Al2 Ti2 W1 (C2/m, no. 12) (at 5 GPa) was studied in BEEF-vdW, where its atomic volume equals 16 Å3/atom.

Heusler ZrCo2Al was studied in EAM (force field), where its atomic volume equals 15 Å3/atom.

F6 N1 O2 Sb1 (Cmmm, no. 65) (at 8 GPa) was studied in PET-OMat-S+D3(BJ) (machine-learned potential), where its atomic volume equals 11 Å3/atom.

La6TiNbBi10 (P-31m) (-0.5% biaxial strain in the (0001) plane) was studied in DFT-r2SCAN, where its atomic volume equals 30 Å3/atom.

Within CHGNet 0.3.0 (machine-learned potential), D019 Ni3In is found to have an atomic volume of 13 Å3/atom.

Within SevenNet-l3i5 (machine-learned potential), Ag3 Cu2 Ni1 Sb2 (R3m, no. 160) is found to have an atomic volume of 17 Å3/atom.

Within SevenNet-0 (machine-learned potential), Au1 Pd2 V1 (P4/mmm, no. 123) is found to have an atomic volume of 15 Å3/atom.

Within MACE-MPA-0 (machine-learned potential), Ge1 Ta1 (P63/mmc, no. 194) is found to have an atomic volume of 17 Å3/atom.